Simulation summary

formula & space group & system & theory & result \\
\hline
BCrW & #71 & neutral W on the Cr site, 30-site supercell & r²SCAN & mean outward shift of the defect site's first shell of neighbours 0.068 Å; largest shift of a host atom 0.114 Å \\
CsAgCdTe2 & I-4m2 & (100) surface, 4.6 Å film & r²SCAN & surface energy 0.29 J/m² \\